DFT-r2SCAN predicts that Rb3RuO4 in #121 has a volume of 21 Å³ per atom. DFT-r2SCAN gives Mo3NiC4 in #71 a net moment of 0.0 μB per atom.